Computed values

Calculations on HfNi$_3$Cs$_2$Te$_6$ (space group R$\bar{3}$m, #166) with HSE06 yield a calculated energy band gap of 0.91 eV. Calculations on MgZn3Si4P8 (space group P-4) with r²SCAN+rVV10 yield a calculated energy band gap of 1.51 eV. Calculations on W$_2$Ba$_3$O$_9$ (space group R$\bar{3}$c, #167) with HSE06 yield a calculated energy band gap of 5.02 eV. Calculations on WTi$_2$Si$_6$ (space group C222, #21) with Eliashberg theory (on r²SCAN's linear response, with PBEsol's spin-orbit correction) yield a Sommerfeld coefficient γ (r2SCAN, SOC-corrected where applicable) of 6.79 mJ/(mol K²), an anisotropic Migdal–Eliashberg critical temperature T$_c$ (r²SCAN, SOC-corrected where applicable) of 0.0 K, a λ of 0.24, a superconducting transition temperature from isotropic Eliashberg theory of 0.0 K, an electron–phonon coupling constant times mean square phonon energy (r2SCAN, including any spin–orbit correction) of 278 meV² and an α²F-weighted log-average phonon energy from r2SCAN, including any correction for SOC of 29.3 meV. Calculations on Sn$_2$ZrO$_6$ (space group Cmmm, #65) with HSE06 yield a calculated direct gap E$_g$^dir of 3.56 eV. Calculations on orthorhombic zinc silicon nitride (space group Pna2$_1$, #33) with r²SCAN yield a magnetization M of 0.00 μB per atom. With r²SCAN, we obtain for Nb$_3$LaO$_6$ (space group P6$_3$22, #182) a ρ$_{calc}$ of 6.25 g/cm³, an energy above the convex hull of competing phases of -45 meV/atom and an energy of cohesion of 7.01 eV atom⁻¹. Calculations on ZrY$_4$N$_5$ (space group I4/m, #87) with r²SCAN+rVV10 yield a ρ$_{calc}$ of 6.17 g/cm³, an energy above the convex hull of competing phases of 9 meV/atom, an energy of cohesion of 6.78 eV atom⁻¹ and an electronic density of states at the Fermi level N(E$_F$) of 0.14 per eV per atom. Calculations on ZnTi$_6$Mg$_2$ (space group I4/mmm, #139) with r²SCAN+rVV10 (remark: the magnetic order is undecided) yield a magnetization M of 0.04 μB per atom. Calculations on ErSiS (space group P3m1) with r²SCAN, for the best-conducting or the mean polarisation (remark: above a zero of ε1 at 2.12 eV that is too damped to count) yield an E$_{pl}$ of the lowest plasmon mode (best-conducting or average polarization) of 18.47 eV. Calculations on B$_{22}$P$_4$S$_3$ (space group R$\bar{3}$m, #166) with r²SCAN yield a magnetization M of 0.00 μB per atom. Calculations on the (110) facet of GaZnMg$_2$ (space group I4/mcm, #140) with r²SCAN yield a surface energy σ of 0.72 J/m2.